First-principles data

Crystal & Space group & Functional & Remark & Result \\
\hline
Pr$_3$Ni$_{13}$B$_2$ & P6/mmm & r2SCAN meta-GGA & - & electrons per atom (filled shells, Pr 5d) 2.5; band centre from the Fermi level (filled shells, Pr 5d) -2.94 eV; electrons per atom (filled shells, Ni 3d) 8.8; band centre from the Fermi level (filled shells, Ni 3d) -2.00 eV; electrons per atom (filled shells, B 2p) 2.6; band centre from the Fermi level (filled shells, B 2p) -4.28 eV \\
Ca$_3$IrO$_6$ & P2$_1$/c & HSE06 hybrid DFT & - & calculated band gap 1.83 eV \\
VCr$_2$ & Cmcm & r2SCAN meta-GGA & - & shear modulus 81.7 GPa; Young's modulus 198 GPa; Poisson ratio 0.21; density 6.70 g/cm³; hydrostatic bulk modulus 113 GPa; universal anisotropy index 0.39 \\
Hf4ZnC2Bi & P-6m2 & r2SCAN meta-GGA & - & resistivity times mean free path along worst axis 40.6 ×10⁻¹⁶ Ω m² \\
Zn3BeO4 & Pmn21 & HSE06 hybrid DFT & - & calculated least direct gap 3.49 eV; calculated band gap with spin-orbit coupling 3.49 eV \\
Sc$_3$RuIr$_2$Ge$_3$ & Amm2 & r2SCAN meta-GGA & - & interband ε2 (3 eV) 18; interband ε2 (5 eV) 10 \\
Na$_2$Ni(CN)$_4$·3H$_2$O & P-1 & r2SCAN+rVV10 & - & energy above hull 172 meV/atom; cohesive energy 4.55 eV/atom; density 1.90 g/cm³ \\
La4Pd12P & I4mm & r2SCAN meta-GGA & - & states at the Fermi level per eV per atom of its element (La 5d) 0.21; states at the Fermi level per eV per atom of its element (La 4f) 0.027; states at the Fermi level per eV per atom of its element (Pd 4d) 0.10; states at the Fermi level per eV per atom of its element (P 3p) 0.43 \\
SrMgCuSi$_2$ & I-4m2 & r2SCAN meta-GGA & - & absorption of a small sphere in water (400 to 700 nm) 14 μm²/μm³; absorption of a small sphere in water (700 to 1350 nm) 9.1 μm²/μm³ \\
Cs2RbYBr6 & P21/c & HSE06 hybrid DFT & - & calculated band gap 5.78 eV \\
HfNiPd & Amm2 & r2SCAN meta-GGA & - & states at the Fermi level 0.43 per eV per atom \\
C10H15LiO2S & P-1 & r2SCAN+rVV10 & - & distance to the next valence band 0.00 eV \\
V$_4$Mo$_3$Cr$_2$ & C2/m & r2SCAN meta-GGA & - & field gradient Vzz (Cr) -0.15 ×10²¹ V/m²; field gradient's asymmetry (Cr) 0.97; quadrupole coupling size (Cr) 0.532 MHz; highest NQR line (Cr) 0.305 MHz \\
YScSi$_4$CN$_6$ & P6$_3$mc & r2SCAN meta-GGA & - & energy above hull 36 meV/atom; cohesive energy 6.23 eV/atom; density 3.89 g/cm³ \\
SrMg$_{14}$VO$_{16}$ & Pmmm & HSE06 hybrid DFT & - & sizes of the largest moments within atomic spheres (V) 2.12 μB \\
beta-NaFeO2-type CdGeN$_2$ & - & r2SCAN meta-GGA & - & r2SCAN gap without the coupling 1.44 eV \\
NaLi$_2$TcO$_4$ & I-42m & HSE06 hybrid DFT & - & calculated band gap 2.95 eV \\
LaRu$_2$SiC & Cmcm & r2SCAN meta-GGA & - & permittivity at 633 nm (ε1) 2.4; permittivity at 633 nm (ε2) 19 \\
EuAlF$_5$ & Immm & r2SCAN meta-GGA & - & electrons per atom (filled shells, Eu 5d) 0.6; band centre from the valence band top (filled shells, Eu 5d) -8.65 eV; electrons per atom (filled shells, Eu 4f) 7.0; band centre from the valence band top (filled shells, Eu 4f) -0.09 eV; electrons per atom (filled shells, Al 3p) 0.5; band centre from the valence band top (filled shells, Al 3p) -9.67 eV \\
Mg$_2$RuSi & P6$_3$/mmc & r2SCAN meta-GGA & - & shear modulus 52.0 GPa; Young's modulus 133 GPa; Poisson ratio 0.27; density 4.38 g/cm³; hydrostatic bulk modulus 88.2 GPa; universal anisotropy index 0.63 \\
La$_7$CoBr$_{12}$ & R-3 & r2SCAN+rVV10 & - & calculated band gap 0.21 eV \\
Sr$_3$Ir$_2$Ga$_4$ & C2/m & r2SCAN meta-GGA & - & interband ε2 (3 eV) 9.9; interband ε2 (5 eV) 4.5 \\
Zn2Ta2O7 & C2/c & HSE06 hybrid DFT & - & calculated least direct gap 5.55 eV; calculated band gap with spin-orbit coupling 5.43 eV; calculated least direct gap with spin-orbit coupling 5.54 eV \\
CaCoGe$_2$ & Cmcm & r2SCAN meta-GGA & - & mean interband ε2 from 800 to 2500 nm 25 \\
PtScF$_6$ & P-1 & r2SCAN meta-GGA & - & field gradient Vzz (Sc) -5.18 ×10²¹ V/m²; field gradient's asymmetry (Sc) 0.10; quadrupole coupling size (Sc) 27.5 MHz; highest NQR line (Sc) 5.90 MHz \\
Ca3LaY2Te6 & C2/m & r2SCAN+rVV10 & - & width of hyperbolic range 0.00 eV; mean interband ε2 from 800 to 2500 nm 2.9 \\
HgAl$_2$Te$_3$Se & P1 & r2SCAN+rVV10 & - & nearest neighbours (Al–Se) 2.40 Å; nearest neighbours (Al–Te) 2.63 Å; nearest neighbours (Hg–Se) 2.76 Å \\
Zr2Mo3Ge4 & P21/c & r2SCAN meta-GGA & - & electrons per atom (filled shells, Zr 4d) 3.1; band centre from the Fermi level (filled shells, Zr 4d) -2.86 eV; electrons per atom (filled shells, Mo 4d) 5.5; band centre from the Fermi level (filled shells, Mo 4d) -2.78 eV; electrons per atom (filled shells, Ge 4s) 1.2; band centre from the Fermi level (filled shells, Ge 4s) -9.94 eV \\
SrZn$_3$Sn$_3$ & R-3m & r2SCAN meta-GGA & - & mean Bader basin volume (Sr) 20.7 Å³; mean Bader basin volume (Zn) 16.9 Å³; mean Bader basin volume (Sn) 32.6 Å³ \\
Sr$_6$Zn$_5$In & Cmmm & r2SCAN meta-GGA & - & resistivity times mean free path along worst axis 22.0 ×10⁻¹⁶ Ω m² \\
ErTmAg$_2$Te$_4$ & Cmm2 & r2SCAN+rVV10 & 4f levels left out & energy above hull 0.0 meV/atom; density 7.75 g/cm³; formation energy with spin-orbit coupling -1.042 eV/atom \\
CuAlTiS$_4$ & Imma & r2SCAN meta-GGA & - & quadrupole coupling size (Al) 4.61 MHz; highest NQR line (Al) 1.35 MHz; field gradient Vzz (Ti) 1.10 ×10²¹ V/m²; field gradient's asymmetry (Ti) 0.78; quadrupole coupling size (Ti) 6.58 MHz; highest NQR line (Ti) 1.32 MHz \\